Calculated properties

formula, symmetry, system, method, result
V4CaO10, Pmm2, "spin-polarized, FM", HSE06, maximum site-projected spin moment 0.987 Bohr magnetons
Li2BaCrO4, I-42m, spins 90° spiral, LDA, maximum site-projected spin moment 1.666 Bohr magnetons; E − E(FM start) -1.560 meV per Cr atom
AlCr4CuSe8, F-43m, "[110] axis strained by +2%, remaining dimensions unchanged", HSE06, maximum site-projected spin moment 3.212 Bohr magnetons
Mn2KCs2F7, I4/mmm, -, r²SCAN, maximum site-projected spin moment 4.600 Bohr magnetons